Calculated properties

We ran DFT-LDA on In2Ga4P2SbAs3 (space group #1) and found that its energy of mixing from InGa2PAs2 and InGa2PSb2 in the Imm2 structure is 8.543 meV/atom.